First-principles data

orthorhombic VIr, +1.2% uniaxial strain along [010] / MS2 / theoretical E<sub>gap</sub>: 0.00 eV
cubic VRhSn (space group F-43m), on the lattice of TaRhSn / DFT (LDA) / theoretical E<sub>gap</sub>: 0.33 eV
monoclinic MgAl<sub>2</sub>Se<sub>3</sub>S (space group Cm) / r²SCAN+D3(BJ)-ATM / theoretical E<sub>gap</sub>: 2.68 eV
cubic Sr2Si (space group Fm-3m), +0.8% biaxial strain in the (001) plane / HSEsol / theoretical E<sub>gap</sub>: 0.72 eV
cubic CoGaGe (space group F-43m) / HISS / theoretical E<sub>gap</sub>: 0.00 eV
rhombohedral VSTe (space group R-3m) / HISS / theoretical E<sub>gap</sub>: 0.00 eV
rhombohedral PdNiSn<sub>4</sub> (space group R-3m) / DFT (LDA) / theoretical E<sub>gap</sub>: 0.00 eV
trigonal Cd<sub>3</sub>Hg<sub>3</sub>Se<sub>5</sub>Te (space group P3m1) / HISS / theoretical E<sub>gap</sub>: 0.33 eV
Sr3Cu2AgAs3 (space group R32) / DFT (LDA) / theoretical E<sub>gap</sub>: 0.00 eV
monoclinic HfPtS<sub>4</sub> (space group C2/m) / RS-DDH / theoretical E<sub>gap</sub>: 1.25 eV
tetragonal Ti<sub>3</sub>Cu<sub>2</sub>Pd (space group P4/mmm) / vdW-DF-cx / theoretical E<sub>gap</sub>: 0.00 eV
monoclinic HgZnSe<sub>2</sub> (space group Cm) / DFT-HSE06 / theoretical E<sub>gap</sub>: 0.92 eV
hexagonal TiW<sub>3</sub>N<sub>4</sub> (space group P-6m2) / DFT-PBEsol / theoretical E<sub>gap</sub>: 0.00 eV
orthorhombic Hg<sub>2</sub>SeTe (space group Pmmn) / DFT-r2SCAN / theoretical E<sub>gap</sub>: 0.00 eV
CdHgSeTe (space group Pm), +0.8% uniaxial strain along [001] / r²SCAN+SOC / theoretical E<sub>gap</sub>: 0.00 eV
tetragonal In<sub>2</sub>BP<sub>3</sub> (space group I-4m2), -2.4% biaxial strain in the (001) plane / DFT-HSE06 / theoretical E<sub>gap</sub>: 0.90 eV
TaFeRh2 (space group P4/mmm) / BEEF-vdW / theoretical E<sub>gap</sub>: 0.00 eV
BiSO3F (space group P21/m) / DFT-PBEsol / theoretical E<sub>gap</sub>: 3.04 eV
orthorhombic K<sub>4</sub>Na<sub>2</sub>Li<sub>2</sub>TeSe<sub>3</sub> (space group Fmm2) / GW (G₀W₀@r²SCAN) / theoretical E<sub>gap</sub>: 4.07 eV
rhombohedral Ga<sub>6</sub>NP<sub>4</sub>As (space group R3) / DFT-HSE06 / theoretical E<sub>gap</sub>: 1.12 eV
triclinic Mg<sub>2</sub>Cd<sub>2</sub>SeS<sub>3</sub> (space group P1) / DFT-HSE06 / theoretical E<sub>gap</sub>: 2.68 eV
trigonal In<sub>4</sub>N<sub>3</sub>As (space group P3m1), -1.2% uniaxial strain along [0001] / HISS / theoretical E<sub>gap</sub>: 0.00 eV
tetragonal CaIr<sub>2</sub>SiGe (space group I4mm), -1% biaxial strain in the (100) plane / DFT-PBEsol / theoretical E<sub>gap</sub>: 0.00 eV
orthorhombic Hf<sub>2</sub>CuGa (space group Amm2) / DFT-HSE06 / theoretical E<sub>gap</sub>: 0.00 eV
Sc3In4Si2 (space group P-62m) / DFT (LDA) / theoretical E<sub>gap</sub>: 0.00 eV
TiSi3Ge4 (space group Pm) / LAK / theoretical E<sub>gap</sub>: 0.00 eV
orthorhombic Mg<sub>2</sub>Zn<sub>3</sub>Se<sub>4</sub>Te (space group Imm2), at 8 GPa / TPSSh / theoretical E<sub>gap</sub>: 2.47 eV
tetragonal SnGeSi<sub>4</sub> (space group I-4m2) / DFT-HSE06 / theoretical E<sub>gap</sub>: 0.86 eV
Nb2Pd (space group Fmmm), +1% biaxial strain in the (100) plane, other dimensions held / DFT-HSE06 / theoretical E<sub>gap</sub>: 0.00 eV
orthorhombic Ca<sub>2</sub>Pd<sub>2</sub>Mg (space group Immm) / DFT-HSE06 / theoretical E<sub>gap</sub>: 0.00 eV
monoclinic PbZn<sub>3</sub>TeSe<sub>2</sub>S (space group Pm) / r²SCAN50 / theoretical E<sub>gap</sub>: 3.95 eV
BeZn3S4 (space group R3m), +2.4% uniaxial strain along [1-100], other dimensions held / rev-vdW-DF2 / theoretical E<sub>gap</sub>: 2.36 eV